DFT results

trigonal Al10WNb in P312, Hg_Al defect (site 2 of 5), 1 in 40 by DFT-PBEsol => substitutional energy 1.5 eV
TaW4S8Se2 in Cm by rVV10 => V/N 19 Å³ per atom